DFT-r2SCAN predicts that Eu2Pd6B (Fm-3m) has a V/N of 17 Å³/atom.